First-principles data

Ge–O scission in SiGe oxide by F⁻(aq) (cluster model: Ge(OH)₃-OSiH₃), associative path, 1 extra explicit water, 1 M etchant by DLPNO-CCSD(T)/CBS//B3LYP-D4 plus ωB97M-V/SMD solvation (remark: this method missed its lab check; with so few waters the barrier may be far off) => Gibbs free energy barrier at 25 °C (largest rise from the reactants or any preceding minimum) 52.5 kJ/mol, lg(k/s⁻¹) per bond from Eyring theory at 25 °C and c(etchant) = 1 mol/L 3.6
the aqueous cleavage of the Si-N bond of Si(NHSiH3)F2-NHSiH3 (a cluster model of silicon nitride) by two HF, 3 further explicit waters, etchant at 1 mol/L, its parts already together, associative path by ωB97M-V/SMD//B3LYP-D4 (remark: this method missed its lab check; ωB97M-V's Si-N barriers are far below those from measured etch rates) => Gibbs free energy barrier at 25 °C (largest rise from the reactants or any preceding minimum) 43.0 kJ/mol, base-10 logarithm of the per-bond Eyring rate in s⁻¹ at 25 °C and a pre-associated etchant concentration of 1 mol L⁻¹ 5.3
H₃PO₄-mediated Sc–O bond scission in the Sc₂O₃ model cluster ScCl₂(H₂O)-OSc(OH)₂(H₂O) in water, 3 additional explicit H₂O, etchant at 1 mol L⁻¹, path starting with binding of the new group at the metal center by LC-ωPBE-D3(BJ)/SMD//B3LYP-D4 (remark: this method missed its lab check; the metal has fewer neighbors than in many solids, so may react far more easily than its film; the metal may hold too few waters; ωB97M-V's barriers on metals are below measured ones; forms with a further bridge, which can be much lower, were left out) => Gibbs free energy barrier at 25 °C (largest rise from the reactants or any preceding minimum) 44.3 kJ/mol, lg(k/s⁻¹) per bond from Eyring theory at 25 °C and c(etchant) = 1 mol/L 5.0
aqueous Si–Si hydrolysis of the silicon model cluster SiF₃–SiH₂SiH₃, associative pathway in pure water, 3 extra explicit H2O by DLPNO-CCSD(T)/CBS//B3LYP-D4 plus ωB97M-V/SMD solvation (remark: this method missed its lab check) => Gibbs free energy barrier at 25 °C (largest rise from the reactants or any preceding minimum) 101.1 kJ/mol, log10 of the per-bond transition state theory rate in s⁻¹ at 25 °C in pure H2O -4.9